Computed values

Formula & Space group & Case & Theory & Remark & Result \\
\hline
Pd$_2$Ni & I4/mmm & FM ordering & HSE03 & doubtful: the run may have ended in a false, metastable or unconverged electronic or spin state & net magnetic moment μ 0.56 μB per atom \\
Ti3FeRh2 & P4/mmm & - & DFT-LDA & - & reflectivity at 589 nm 54.83 %; 589 nm refractive index 3.809; extinction coefficient at 589 nm 3.256; 193 nm refractive index 0.851; extinction coefficient at 193 nm 2.455 \\